First-principles data

PBE+D3(BJ) run on InAlPAs (P3m1), (11-20) surface, 6.1 Å film finished: VBM depth below vacuum = 5.45 eV
PBEsol run on CoPd (101̄0) (R3̄m), 6.1 Å thick film finished: work function Φ = 4.96 eV